SiO2 in P6422 by r²SCAN → ΔHf -3.05 eV per atom; vs measured: SiO2 (α quartz, P3121): formation enthalpy = -911 kJ/mol (298.15 K)
Pb2SSe in P3m1 by PET-MAD-S 1.6 (machine-learned potential) → ΔHf -0.64 eV per atom
PdNiSi2 in P21/m by PBE (remark: doubtful: it includes the strain energy of another functional's geometry) → ΔHf -0.44 eV per atom
monoclinic GaTe in C2/m by PBE+D3 (remark: doubtful: it includes the strain energy of another functional's geometry) → ΔHf -0.39 eV per atom; vs measured: formation enthalpy = -0.40835 eV/atom (298 K, calorimetry)
Bi2Sb2Se3Te3 in Cm by PET-MAD-S 1.6 (machine-learned potential) → ΔHf -0.25 eV per atom
NiAs-type VP in P6_3/mmc by r²SCAN (remark: doubtful: it includes the strain energy of another functional's geometry) → ΔHf -0.88 eV per atom; vs measured: formation enthalpy = -255.2 kJ/mol, or -1.322 eV/atom (298 K, relative to red phosphorus)
Pt4S3Se4Te in Pm, two-dimensional crystal, 1-layer-thick film by PBE+D3(BJ) → ΔHf -0.31 eV per atom
ZnCdSn2O6 in Cm by MACE-MPA-0 (machine-learned potential) → ΔHf -1.60 eV per atom
CuPt-ordered GaAlAs2 in R3m by PBE+D3 (remark: doubtful: it includes the strain energy of another functional's geometry) → ΔHf -0.42 eV per atom
Ge4SSeTe2 in Pm by LDA (remark: doubtful: it includes the strain energy of another functional's geometry) → ΔHf -0.12 eV per atom
ZrSiC2 in Cm by PBEsol → ΔHf -0.04 eV per atom
Al3PAs2 in Cm by r²SCAN → ΔHf -0.67 eV per atom
CoPd in R-3m by PBE (remark: doubtful: it includes the strain energy of another functional's geometry) → ΔHf 0.12 eV per atom
BiSbSe2I2 in P21/m by PBE+D4 (remark: doubtful: it includes the strain energy of another functional's geometry) → ΔHf -0.54 eV per atom
β-PbO in Pbcm, sheet, 1 layer by MACE-MPA-0+D3(BJ) (machine-learned potential) → ΔHf -1.18 eV per atom
HfSc2N3 in Immm by PET-OMAD-S (machine-learned potential) → ΔHf -2.13 eV per atom
YSc2InN4 in P2/m by PBEsol → ΔHf -1.43 eV per atom
RhTaO4 in I4_1md by revTPSS (remark: doubtful: it includes the strain energy of another functional's geometry) → ΔHf -1.88 eV per atom
delta-GaSe by r2SCAN+D3(BJ) → ΔHf -0.68 eV per atom; vs measured: GaSe (phase not stated): formation enthalpy = -158.99 kJ/mol (298 K)
Cd4Te3Se in P-43m by PBE → ΔHf -0.50 eV per atom
WIr2 in Fd-3m by rVV10 (remark: doubtful: it includes the strain energy of another functional's geometry) → ΔHf 0.36 eV per atom
MgCdSi2As4 in I-4 by r²SCAN → ΔHf -0.32 eV per atom
delta′-NbN in P63/mmc by LDA (remark: doubtful: it includes the strain energy of another functional's geometry) → ΔHf -1.42 eV per atom; vs measured: NbN (phase not stated): formation enthalpy = -237.42 kJ/mol, or -1.2304 eV/atom (298 K)
half-Heusler TiNiSn in F-43m by LDA (remark: doubtful: it includes the strain energy of another functional's geometry) → ΔHf -0.63 eV per atom
Nb3Co4Al5 in Pm by PBEsol → ΔHf -0.25 eV per atom
GeSb2SeTe3 in R3m, two-dimensional crystal, 1-layer-thick film by r2SCAN+rVV10 (remark: doubtful: it includes the strain energy of another functional's geometry) → ΔHf -0.10 eV per atom
Ru5Si3 in Pbam by BLYP (remark: doubtful: it includes the strain energy of another functional's geometry) → ΔHf -0.12 eV per atom
Ga3Al2As4Sb in R3m by revPBE (remark: doubtful: it includes the strain energy of another functional's geometry) → ΔHf -0.34 eV per atom
NaLiCu2O4 in P-1 by LDA → ΔHf -1.30 eV per atom
MgCd2Te3 in P3m1 by r²SCAN (remark: doubtful: it includes the strain energy of another functional's geometry) → ΔHf -0.73 eV per atom
Ti3Ta2Nb3C4 in P3m1 by optB88-vdW (remark: doubtful: it includes the strain energy of another functional's geometry) → ΔHf -0.63 eV per atom
NbS2Cl2 in C2/m, two-dimensional crystal, 1-layer-thick film by LDA (remark: doubtful: it includes the strain energy of another functional's geometry) → ΔHf -1.24 eV per atom